DFT results

At the r²SCAN on HSE06 geometries level, the V_{Zr}–W_{Hf} center in ordered Hf₀.₅Zr₀.₅O₂ [Pc] (polar orthorhombic phase, Hf and Zr in alternate (001) planes, charge -3, spin 1/2, about C1 symmetry, nucleus: Zr with 7 O at 2.03 to 2.26 Å, 3.75 Å from the atom with the most spin) (remark: hardly checked against measurements for such a metal; the isotropic part is numerically unsure by about 3 MHz; the isotropic part lacks core polarization; in a test radical the isotropic part was over 25% off the all-electron value) shows an isotropic component of the ⁹¹Zr hyperfine tensor of -6.07 MHz.
At the r²SCAN on HSE06 geometries level, Ta_{Zr} in monoclinic ZrO₂ (charge 0, spin 1/2, about C1 symmetry, nucleus: Zr with 7 O at 2.05 to 2.28 Å, 3.44 Å from the atom with the most spin) (remark: hardly checked against measurements for such a metal; the isotropic part is numerically unsure by about 3 MHz; the isotropic part lacks core polarization; in a test radical the isotropic part was over 25% off the all-electron value) shows an isotropic component of the ⁹¹Zr hyperfine tensor of -10.7 MHz.